Calculated properties

rev-vdW-DF2 run on reaction Ir(MeCp)(cod)* → Ir(MeCp)* + cod* on Ir(111) precovered with 1.2 (MeCp) per nm², 1.61 nm² cell, cod: 1,5-cyclooctadiene (remark: a lower path, on which other bonds change too, may exist; DFT didn't follow the whole path) finished: Ir-C separation at the saddle point for the dissociating bond = 2.28 Å, magnitude of the imaginary frequency at the transition state in the rigid-slab approximation = 177 cm-1, net Bader charge of the adsorbate at the transition state = 0.30 e, zero-point vibrational energy correction to the forward reaction barrier = -0.18 eV